Formula & Symmetry & Functional & Result \\
\hline
Br2 I1 Rb1 & P2$_{1}$/m, No. 11 & r2SCAN+rVV10 & static dielectric constant 9.1 \\
Fe1 Nb1 Si1 & Pnma, No. 62 & r²SCAN & volume 13.9 Å³ per atom \\
K1 Pb1 Tl1 & Imma, No. 74 & r2SCAN+rVV10 & volume 33.4 Å³ per atom \\
N3 Sc4 Sn1 & P3m1, No. 156 & r²SCAN & formation energy -1.78 eV per atom \\